| Formula | Space group | System | Theory | Remark | Result |
|---|---|---|---|---|---|
| Al₃V | I4/mmm | D0₂₂, uniaxial tension along [001], other stresses relaxed | DFT (r2SCAN) | run without spin, though a magnetic state lies lower at the highest stress; past the first instability in r2SCAN | Cauchy stress at 32.5% tensile strain 31.3 GPa |
| wurtzite GaN | P63mc | interstitial Ta, net spin 1 μB at charge +4 and 0 μB at charge +3, in a metastable form at charge +3 | HISS | the same atoms are lower as another defect; an unsure charge correction; such values missed their lab check | ΔE_rel at q = +4, initial geometry q = +3 1.77 eV; HR factor, q = +4, starting at the q = +3 geometry 73; effective phonon energy ħΩ in charge state +4, along the +4/+3 configuration coordinate 23 meV; ΔE_rel at q = +3, initial geometry q = +4 0.99 eV; HR factor, q = +3, starting at the q = +4 geometry 52; effective phonon energy ħΩ in charge state +3, along the +4/+3 configuration coordinate 17 meV |
| one F atom on suspended graphene with a hexagonal hexavacancy whose 6 edge carbons are substituted with N | - | - | transition-state theory on HSE06-D3(BJ) on r2SCAN+rVV10 geometries | not checked against measurements; rough, by a factor of ten or more; no tunnelling | decadic logarithm of the rate coefficient in s⁻¹ for surmounting the through-sheet barrier from the landing site at 25 °C -1.7; decadic logarithm of the rate coefficient in s⁻¹ for surmounting the through-sheet barrier from the landing site at 400 °C 7.0 |
| the second transition state in the aqueous cleavage of the Si-O bond of Si(NH2)2(OH)-OSiH3 (a cluster model of silicon oxynitride) by two HF | - | 3 further explicit waters, etchant at 1 mol/L, its parts already together, associative path; at this point: 2 H transfers | B3LYP-D4/C-PCM | - | length of the Si–O bond to the leaving group 1.656 angstrom; imaginary frequency magnitude 944 1/cm |
| atomic O on the Mo/Si-terminated tetragonal MoSi2(110) surface | - | O at its most stable site, 1.9 atoms/nm² | rev-vdW-DF2 | - | height h of O above the top atoms of the bare surface 1.16 angstrom; d_min(O–Si) 1.83 angstrom; d_min(O–Mo) 2.24 angstrom; net Bader charge of O -1.49 e |
| dissociation of adsorbed AlCl₂ into AlCl* and Cl* on Al-terminated NiAl(100) | - | - | rev-vdW-DF2 | this method missed its lab check | ETS − EIS, with the adsorbed reactant as initial state 0.14 eV |
| 4H-SiC | - | vanadium replacing silicon paired with phosphorus replacing silicon, 4H polytype, charge 0, spin 1, on the quasi-cubic site of Si and the quasi-cubic site of Si, about C1 symmetry, nucleus: Si with 4 C at 1.85 to 1.90 Å, 3.09 Å from the atom with the most spin | r2SCAN on HSE06 geometries | - | integrated spin magnetization in the atom's Voronoi volume 0.011 electrons |
| interstitial Y in amorphous SiOCN containing 11% H | - | in charge state +2, EF = (E_VBM + E_CBM)/2, averaged over the most favourable site per cell | DFT (r2SCAN) | not checked against measurements; the glass is a bond-switching model | solution energy referenced to bulk Y 0.13 eV; insertion energy relative to an isolated Y atom -3.98 eV |
| (101)-oriented alpha-cristobalite SiO₂ with 4.9 Q3 Si-OH surface sites per nm² | - | band of the O-H stretch of weakly hydrogen-bonded OH bonded to Hf and Si (one mode per cell) at the reacting site after the step O-HfCl3* + H2Se → O-HfCl2(SeH)* + HCl (earlier: HfCl4 binds at O-H and loses Cl as HCl), 1.6 nm² per periodic cell | HSE06-D3(BJ) | not checked against measurements; the product may have lower forms | IR intensity per cell from the dynamic dipole normal to the surface 0.2 km/mol |
| interstitial Cl in amorphous InGaZnO4 (cooled at 3 K/ps) | - | at a site where it rests at charge -1 as a chloride ion, with Cl bonded to Ga at 2.43 Å, In at 2.60 Å, Zn at 2.71 Å, Fermi level at the conduction band minimum, against ½Cl2 | HSE06 (relaxed in HSE06) | a learned potential made the glass; not checked against measurements; one site in one model; includes a lasting rearrangement of the glass | E_f (q = -1) -0.79 eV |
| rutile GeO2 | P42/mnm | Ag on Ge's site, charge -1, spin 1, about D2h symmetry, nucleus: Ag with 6 O at 2.04 to 2.06 Å, part of the defect and with the most spin | hybrid DFT (HSE06) | transition-metal guests' couplings missed their lab check; the orbital term is left out, and may be large | anisotropic ¹⁰⁷Ag hyperfine constant b (A∥ = a + 2b) 3.11 MHz |
| zinc-blende GaAs | - | vanadium interstitial, at the lowest point of the migration energy curve | hybrid DFT (HSE06) | the same calculation in r2SCAN missed its lab check | isotropic elastic dipole in charge state +2 with the Fermi level at the VBM (positive for lattice expansion) 5.9 eV |